When MnRh2O4 in Fd-3m is calculated with r2SCAN+U+rVV10, the K$_0$ is 195 GPa.
When a neutral vacancy on the niobium sublattice in NbPt$_2$Zn in I4/mmm (μ_Nb at the Nb-rich limit) is calculated with r2SCAN, the energy of formation is 0.77 eV.